First-principles data

Compound; Space group; Case; Theory; Remark; Ionization potential (IP) [eV]; experimental value
Ga2NP; R3m; (11-20) surface, 7.0 Å film; DFT-PBEsol; -; 5.32; -
ordered GaSe0.875S0.125; Cm; two-dimensional structure, 1-layer-thick film; PBE+D3(BJ); doubtful; 5.87; -
HInO2; Pmn21; (100) surface, 16.7 Å film; PBE+D3; -; 6.42; -
2H-SiC; P63mc; (10-10) surface, 8.0 Å film, hydrogen-capped; RPBE; -; 4.92; -
CdHgSSe; R3m; (11-20) surface, 4.2 Å film; DFT (r2SCAN); -; 5.86; -
Ga6Se3Te2S; -; two-dimensional structure; PBE0@PBE; doubtful; 6.48; -
In5GaSe3Te2S; -; sheet; HSE06@PBE; doubtful; 6.05; -
zinc-blende GaAs; F-43m; (110) surface, 14.3 Å film; DFT (r2SCAN); -; 5.15; ionisation energy = 5.47 eV (single crystal, (110) face, cleaved surface, photoelectric yield spectra)
Pb4TeSSe2; I4/mmm; (100) facet, 12.3 Å thin film; DFT-PBEsol; -; 4.30; -
NaLiAl2O4; C2/m; (010) facet, 4.3 Å thin film; DFT-PBE; -; 4.91; -
SnSi5; Imm2; (010) facet, H-capped slab of thickness 11.9 Å; DFT-PBE; -; 4.28; -
stishovite (SiO2); P4_2/mnm; (001) facet, 4.0 Å thin film; PBE+D3(BJ); -; 7.01; SiO2 (amorphous): ionisation energy = 9.4 eV